Compound; Space group; Case; Theory; Result; measured
Bi2S3; -; sheet; HSE06@PBE; electron affinity 4.19 eV; -
trigonal Se; P3121; -; HSE06@PBE; calculated band gap 1.52 eV; band gap 1.86 eV
tetragonal FeNiB2; I-4m2, No. 119; -4.5% (110) biaxial strain, out-of-plane dimension fixed; PBEsol; "mean distance to the nearest neighbour 1.863 Å; shortest distance from B to its first shell of neighbours 1.750 Å; longest distance from B to its first shell of neighbours 1.750 Å"; -
cubic BaCaZrTiO6; F-43m, No. 216; -; rSCAN; calculated smallest direct gap 2.869 eV; -